At the r2SCAN level, migration of the Ga interstitial in zinc-blende ZnTe (1+ charge state) (remark: this method missed its lab check) shows a 3D migration barrier of 1.16 eV. At the r2SCAN level, the (10-11) surface of La2RhAl3 in P63/mmc (ending in half a plane of Rh over 2 Al) shows a half the trace of the surface stress tensor (tensile positive) of 1.7 N/m. According to r2SCAN, a random alloy of Sr0.375Ba0.625Gd2O4 in Pnma has a heat of formation of -3.49 eV atom⁻¹. At the r2SCAN+rVV10 with HSE06 band edges level, Se on the Bi site in monoclinic Bi1 Se3 Y1 in P2$_{1}$/m, monoclinic shows a luminescence band width at 300 K for capture of an electron by the defect with charge 0 of 0.34 eV. According to r2SCAN with HSE06 band edges, an Al atom occupying a Ga lattice site in Rh2O3(II)-type Ga$_{2}$O$_{3}$ has a (0/+) defect level above the top of the valence band of 1.01 eV and a (0/+) defect level below the bottom of the conduction band of 3.29 eV. At the r2SCAN level, B on Ge's site next to a vacancy of Ge in diamond-cubic Ge in Fd-3m shows a pairing energy (($\mathrm{B_{Ge}}$–$\mathrm{V_{Ge}}$)$^{-}$ from $\mathrm{B_{Ge}}^{-}$ + $\mathrm{V_{Ge}}^{0}$, > 0 is attractive) of -0.18 eV, a pairing energy (($\mathrm{B_{Ge}}$–$\mathrm{V_{Ge}}$)$^{2-}$ from $\mathrm{B_{Ge}}^{-}$ + $\mathrm{V_{Ge}}^{-}$, > 0 is attractive) of -0.33 eV and a pairing energy (($\mathrm{B_{Ge}}$–$\mathrm{V_{Ge}}$)$^{3-}$ from $\mathrm{B_{Ge}}^{-}$ + $\mathrm{V_{Ge}}^{2-}$, > 0 is attractive) of -0.57 eV. According to HSE06, a Zn atom occupying an In lattice site next to a Mg atom occupying an In lattice site in bixbyite In$_{2}$O$_{3}$ in Ia-3, cubic has a (2-/0) defect level above the top of the valence band of 1.73 eV and a (2-/0) defect level below the bottom of the conduction band of 0.88 eV. According to r2SCAN with HSE06 band edges, Li in an interstitial position in triclinic Bi2 O21 S6 in P-1, triclinic (in the growth regime where the defect forms most readily) (remark: further charges may be stable) has an E$_{f}$(q = +1, E$_{F}$ = E$_{VBM}$) of -2.21 eV. At the r2SCAN level, the (0001) surface of rhombohedral Ba2 Ca1 O6 Si2 in R-3m, rhombohedral (outermost layer Si, subsurface Ba, from the bulk band edges) shows an ionization potential (IP) of 5.24 eV. At the r2SCAN with HSE06 band edges level, Co on Ti's site in SrTiO3 in R-3c (remark: further charges may be stable; By its imaginary polar vibration the perfect crystal would distort at 0 K, and these numbers are for the undistorted form) shows a (2-/-) defect level above the top of the valence band of 2.43 eV, a (2-/-) defect level below the bottom of the conduction band of 0.98 eV, a (3-/2-) defect level above the top of the valence band of 3.22 eV and a (3-/2-) defect level below the bottom of the conduction band of 0.18 eV. According to HSE06, a Ta-site vacancy in tetragonal Ag1 Cu2 Se4 Ta1 in P-42m, tetragonal (remark: further charges may be stable) has a (2-/0) defect level above the top of the valence band of 1.10 eV, a (2-/0) defect level below the bottom of the conduction band of 1.21 eV, a (3-/2-) defect level above the top of the valence band of 1.98 eV and a (3-/2-) defect level below the bottom of the conduction band of 0.33 eV. According to HSE06, interstitial Zn in Zn3BeSe4 in P-43m (remark: further charges may be stable) has a (0/2+) defect level above the top of the valence band of 2.06 eV and a (0/2+) defect level below the bottom of the conduction band of 0.92 eV. According to HSE06, the (110) surface of tetragonal Ruddlesden-Popper Sr$_{3}$Hf$_{2}$O$_{7}$ (outermost layer half a layer of O, subsurface Sr$_{3}$Hf$_{2}$O$_{3}$, from the bulk band edges) has an ionization potential (IP) of 6.67 eV. According to r2SCAN, the (010) surface of Ni5Pt in C2/m (ending in 2 Ni over NiPt) has a work function of 4.29 eV. At the r2SCAN level, the (110) surface of parkerite-type Ni$_{3}$Bi$_{2}$S$_{2}$ (outermost layer S, subsurface NiBi$_{2}$ and 2 Ni and, on the other side, outermost layer S, subsurface 2 Ni) shows an average surface formation energy of 0.72 J/m2 and a tensile surface stress averaged over both faces and all in-plane directions of 0.2 N/m. At the r2SCAN+rVV10 with HSE06 band edges level, a native Mo interstitial in 2H-MoS$_{2}$ in P6$_{3}$/mmc, hexagonal (in the growth regime where the defect forms most readily) (remark: further charges may be stable) shows an E$_{f}$(q = +3, E$_{F}$ = E$_{VBM}$) of 2.09 eV, an E$_{f}$(q = +2, E$_{F}$ = E$_{VBM}$) of 2.37 eV, an E$_{f}$(q = +1, E$_{F}$ = E$_{VBM}$) of 3.02 eV, an E$_{f}$(q = 0, E$_{F}$ = E$_{VBM}$) of 4.19 eV, an E$_{f}$(q = -1, E$_{F}$ = E$_{VBM}$) of 5.23 eV and an E$_{f}$(q = -2, E$_{F}$ = E$_{VBM}$) of 6.63 eV. According to PBE0, F in an interstitial position next to a Si atom occupying a Hf lattice site in monoclinic HfO$_{2}$ in P2$_{1}$/c, monoclinic (remark: Si_Hf–F_i can rearrange into a lower defect; F_i can rearrange into a lower defect) has a pairing energy (($\mathrm{Si_{Hf}}$–$\mathrm{F_{i}}$)$^{-}$ from $\mathrm{Si_{Hf}}^{0}$ + $\mathrm{F_{i}}^{-}$, > 0 is attractive) of 0.82 eV. At the r2SCAN level, a neutral Al vacancy in MnAl12 in Im-3 (Al-rich) shows an E$_{f}$ of 1.32 eV. At the r2SCAN+rVV10 with HSE06 band edges level, Tl on Se's site in TlDySe2 in R-3m (remark: further charges may be stable) shows an unpaired electron number in the q = +3 state of 0.00, an unpaired electron number in the q = +2 state of 1, an unpaired electron number in the q = +1 state of 2, an unpaired electron number in the q = 0 state of 3, an unpaired electron number in the q = -1 state of 2 and an unpaired electron number in the q = -2 state of 1. At the r2SCAN level, the (001) surface of monoclinic C4 O3 Ti8 in C2/m, monoclinic (outermost layer Ti$_{4}$C$_{3}$O, subsurface Ti$_{4}$CO$_{2}$) shows a work function of 3.42 eV. According to r2SCAN+rVV10 with HSE06 band edges, a Te atom occupying a Sb lattice site in trigonal Ba1 Mg2 Sb2 in P-3m1, trigonal (in the growth regime where the defect forms most readily) has a midgap formation energy of 0.04 eV. According to r2SCAN, aluminum dissolved at low concentration in monoclinic Te4 V3 in C2/m, monoclinic (remark: it replaces V) has a solution enthalpy at the solid solubility limit of 0.34 eV and a change in volume on solute incorporation of 4.8 Å³ per solute atom. At the HSE06 level, a W atom occupying a Re lattice site in monoclinic Li5 O6 Re1 in C2/m, monoclinic shows a (2+/3+) defect level above the top of the valence band of 0.69 eV and a (2+/3+) defect level below the bottom of the conduction band of 2.91 eV. At the HSE06 level, the (21-30) surface of BaBPO5 in P3121 (ending in O (out of BO2) over BaPO2 (out of Ba2BP2O2), O, half a plane of O, BaP, BO (out of BO2), O, 2 O (out of 3 O), O, BO2, BaBPO2 (out of Ba2BP2O2), O, half a plane of O and BaP, from the bulk band edges) shows an ionization potential (IP) of 8.05 eV. At the r2SCAN level, the (101) surface of tetragonal Ca1 Ni2 P2 in I4/mmm, tetragonal (outermost layer P, subsurface Ni) shows a half the trace of the surface stress tensor (tensile positive) of 0.3 N/m. At the r2SCAN level, the (0001) surface of Zr5Ga3 in P63/mcm (ending in half a plane of Zr over Zr3Ga3) shows a half the trace of the surface stress tensor (tensile positive) of 0.7 N/m. According to r2SCAN+rVV10, triclinic As2 F12 Ra1 in P1, triclinic has a shortest As–F distance of 1.68 Å and a shortest Ra–F distance of 2.83 Å. According to r2SCAN, monoclinic Ag3 P2 S8 Y1 in C2/c, monoclinic has a calculated smallest direct gap of 2.33 eV. At the r2SCAN+rVV10 level, the (110) surface of ScTeSe4 in C2/m (ending in half a plane of Te over Se) shows a half the trace of the surface stress tensor (tensile positive) of 0.0 N/m. At the r2SCAN level, migration of the Hf interstitial in θ-Al$_{2}$O$_{3}$ (2+ charge state) (remark: r2SCAN's barrier changed by +0.30 eV from the smaller supercell to the larger, so it may not be converged in the cell's size) shows an E$_{mig}$ along [0 1 0] of 2.64 eV and an activation barrier for 3D migration (upper bound) of 2.71 eV. At the HSE06 level, a Pm atom occupying an Ag lattice site in orthorhombic Ag1 Au1 Ba4 O6 in Cmcm, orthorhombic (remark: further charges may be stable; 4f levels left out) shows a (0/2+) defect level above the top of the valence band of 1.87 eV and a (0/2+) defect level below the bottom of the conduction band of 1.20 eV. At the r2SCAN level, the (010) surface of orthorhombic Fe1 Ni4 Y1 in Cmmm, orthorhombic (outermost layer Ni, subsurface 2 Ni and, on the other side, outermost layer YFe, subsurface Ni) shows an average surface formation energy of 2.09 J/m2 and a tensile surface stress averaged over both faces and all in-plane directions of 1.1 N/m.